Calculated properties

Formula  Space group  Functional  Remark  ΔH_mix relative to ThTlAuSe3 (Cmcm) and ThTlAuS3 (Cmcm) [meV/atom]
Th2Tl2Au2SeS5  Amm2  DFT-r2SCAN  doubtful: it includes the strain energy of another functional's geometry  1.042